Calculations on Sc3V2F15 (space group P2/m) with r2SCAN+U yield a magnetic moment of 0.0 μB per atom. Calculations on TaGa4 (space group F-43m) with r²SCAN yield a magnetic moment of 0.0 μB per atom. With r²SCAN, we obtain for LiSrN2 (space group Pnma) (remark: the magnetic order is undecided) a magnetic moment of 0.2 μB per atom. Calculations on LiSbS2 (space group Pmm2) with r²SCAN yield a magnetic moment of 0.0 μB per atom. Calculations on MnCl2 (space group P42/mnm) with r2SCAN+U yield a magnetic moment of 0.0 μB per atom. Calculations on TlIr5Se8 (space group C2/m) with r2SCAN+rVV10 yield a magnetic moment of 0.0 μB per atom. Calculations on Ba2La3Cu4O10 (space group I4mm) with r²SCAN yield a magnetic moment of 0.0 μB per atom. With r2SCAN+rVV10, we obtain for K4PdSe5 (space group Pmma) a magnetic moment of 0.0 μB per atom.